Calculated properties

## CH₃C(C)CH₃(a) → CH₃C(C)CH₂(a) + H(a) on the Ru(0001) facet
optB88-vdW//rev-vdW-DF2 results
remark: the same calculation in rev-vdW-DF2 missed its lab check
ETS − EIS, with the adsorbed reactant as initial state: 0.83 eV

## the reaction MoO(CH3)Cl2* → MoO(CH3)Cl* + Cl* on Mo(110)
RPBE//rev-vdW-DF2 results
remark: a bond is so stretched that an adsorbate may be little more than its pieces
ETS − EIS, with the adsorbed reactant as initial state: 0.17 eV